DFT results

At the r2SCAN+rVV10 level, P63/mmc Ti(0001) on Cmce P(010) shows a minimum interfacial distance of 2.29 Å and an interface dipole potential of 0.20 eV.